- ZnCdSeTe (R3m, #160): PBEsol density 7.083 g/cm³, mean distance to the nearest neighbour 2.754 Å, lattice constant a 3.946 Å, lattice constant c 20.04 Å, mean distance from the Cd site to its 6 nearest neighbours 2.904 Å
- SrWO4 (I41/amd): PBE density 5.327 g/cm³, mean distance to the nearest neighbour 1.918 Å, lattice constant a 7.771 Å, lattice constant c 6.926 Å, mean distance from the Sr site to its 8 nearest neighbours 2.652 Å; vs measured: SrWO4 (tetragonal, I41/a): density = 6.372 g/cm³ (X-ray)
- zinc blende indium phosphide (F-43m, #216), +1.5% isotropic strain within the (001) plane: PBEsol density 4.729 g/cm³, mean distance to the nearest neighbour 2.553 Å, shortest distance from P to its first shell of neighbours 2.553 Å, longest distance from P to its first shell of neighbours 2.553 Å, strain normal to the (001) plane -1.702 %; vs measured: unstrained InP (F-43m): density = 4.79 g/cm³ (300 K)
- PbSnTe2 (R-3m): PBE density 7.058 g/cm³, mean distance to the nearest neighbour 3.228 Å, lattice constant a 4.587 Å, lattice constant c 22.51 Å, mean distance from the Te site to its 6 nearest neighbours 3.246 Å
- MgHg3S2Se2 (P3m1): PBE density 6.305 g/cm³, mean distance to the nearest neighbour 2.601 Å, lattice constant a 4.293 Å, lattice constant c 13.99 Å, mean distance from the Hg site to its 4 nearest neighbours 2.637 Å
- SrSnO3 (strontium stannate) (P4/mbm, #127): LDA density 6.528 g/cm³, mean distance to the nearest neighbour 2.144 Å, lattice constant a 5.618 Å, lattice constant c 4.099 Å, mean distance from the Sn site to its 6 nearest neighbours 2.040 Å; vs measured: SrSnO3 (perovskite, Pnma): density = 6.434 g/cm³ (from unit-cell volume)
- Pt3CoGeSi3 (Pm, #6): PBE density 11.28 g/cm³, mean distance to the nearest neighbour 2.403 Å, lattice constant a 5.508 Å, lattice constant b 3.562 Å, lattice constant c 6.011 Å, β of the conventional cell 90.69 °
- TiMo (Pm-3m): PBE density 7.514 g/cm³, mean distance to the nearest neighbour 2.743 Å, lattice constant a 3.168 Å, mean distance from the Ti site to its 8 nearest neighbours 2.743 Å
- CdMgTe2 (P-4m2, #115): PBEsol density 4.821 g/cm³, mean distance to the nearest neighbour 2.792 Å, lattice constant a 4.580 Å, lattice constant c 6.435 Å, shortest distance from Cd to another atom 2.812 Å
- Hg3SbAs (Cmme, #67), at 1.5 GPa: PBEsol density 10.65 g/cm³, mean distance to the nearest neighbour 2.800 Å, mean distance from the Hg site to its 8 nearest neighbours 3.132 Å
- Zr2GeSiO8 (R3m, #160): PBE density 2.284 g/cm³, mean distance to the nearest neighbour 1.735 Å, lattice constant a 5.949 Å, lattice constant c 29.25 Å, mean distance from the Zr site to its 4 nearest neighbours 1.955 Å
- Cs2FBr (R-3m): PBE density 3.975 g/cm³, mean distance to the nearest neighbour 3.272 Å, lattice constant a 4.702 Å, lattice constant c 23.87 Å, mean distance from the F site to its 6 nearest neighbours 3.166 Å
- SnSi4 (C2/m): PBEsol density 3.415 g/cm³, mean distance to the nearest neighbour 2.388 Å, lattice constant a 13.16 Å, lattice constant b 3.991 Å, lattice constant c 9.797 Å, β of the conventional cell 119.2 °
- BaTiGe (P4/nmm): PBE density 4.415 g/cm³, mean distance to the nearest neighbour 2.904 Å, lattice constant a 4.313 Å, lattice constant c 10.42 Å, mean distance from the Ti site to its 4 nearest neighbours 2.635 Å
- vacancy-ordered double perovskite Rb2SnBr6 (Fm-3m), +1% biaxial strain in the (110) plane: PBE density 3.789 g/cm³, mean distance to the nearest neighbour 2.922 Å, shortest distance from Br to its first shell of neighbours 2.651 Å, longest distance from Br to its first shell of neighbours 2.656 Å, strain normal to the (110) plane -0.678 %
- B2AsSb (P-4m2, #115): PBEsol density 5.764 g/cm³, mean distance to the nearest neighbour 2.141 Å, lattice constant a 3.537 Å, lattice constant c 5.027 Å, mean distance from the B site to its 4 nearest neighbours 2.171 Å